DFT results

Crystal & Space group & Method & Result \\
\hline
Ag1 Cl5 La1 Tl1 & C2/c & r2SCAN+rVV10 & occupation n_4f per La atom 0.2; centre of gravity of the occupied La 4f states with respect to the top of the valence band -1.72 eV; occupation n_3p per Cl atom 5.5; centre of gravity of the occupied Cl 3p states with respect to the top of the valence band -2.18 eV \\
Ni15 Sn1 Zn4 & P4/mmm & r2SCAN meta-GGA & avg. Bader charge (Ni) -0.12 e; avg. Bader charge (Zn) 0.32 e; avg. Bader charge (Sn) 0.60 e \\